DFT results

Al3Ru2 (I4/mmm), Ru-on-Al antisite defect, Al site, Wyckoff 4e / r²SCAN + dilute-defect thermodynamics (remark: not checked against measurements; it's magnetic in only some functionals) / effective formation energy at low temperature (stoichiometric crystal) 2.01 eV
Pd2Si (P-62m), Pd vacancy, the 3g Pd site / PBEsol + dilute-defect thermodynamics (remark: not checked against measurements; the crystal distorts easily, so it may depend on the cell) / effective formation energy at low temperature (stoichiometric crystal) 1.16 eV